Calculations on CdPb3Se2STe in Cm (on the lattice of CdHg3Se2STe) with HSE12 yield a theoretical band gap of 1.28 eV. In experiments on CrB (Cmcm), the band gap is 0 eV (orthorhombic, Bf type, metallic, no gap). Calculations on CrB (chromium boride) in Cmcm, No. 63 with HSE12s yield a theoretical band gap of 0.00 eV.